Within DFT (r2SCAN), a neutral Lu vacancy (8-fold site) in Lu5Tl3 (space group P63/mcm) (32-atom cell) is found to have a density of electronic states g(E) within roughly 0.4 eV on either side of the Fermi level of 0.921 states/eV per atom.
A substitutional Nb atom in hcp metallic silver (x_Nb = 6.25%) was studied in OFR2, where its density of electronic states g(E) within roughly 0.4 eV on either side of the Fermi level equals 0.414 states/eV per atom.
Within rev-vdW-DF2, a W substitutional on vanadium in A15 V<sub>3</sub>Ge (space group Pm-3n) (site fraction 1/24) is found to have a density of electronic states g(E) within roughly 0.4 eV on either side of the Fermi level of 1.246 states/eV per atom.
Within r²SCAN+rVV10, Fe substituting for Ru in Ru2AlSi (space group P4/mmm) (1 in 16) is found to have a density of electronic states g(E) within roughly 0.4 eV on either side of the Fermi level of 0.431 states/eV per atom.